First-principles data

- ordered KAuSe₀.₇₅S₀.₂₅ [Pm]: PBEsol conduction-band effective mass 0.42 mₑ
- Ag₈Al [I4/mmm]: rev-vdW-DF2 density of electronic states g(E) within roughly 0.2 eV on either side of the Fermi level 0.275 states/eV per atom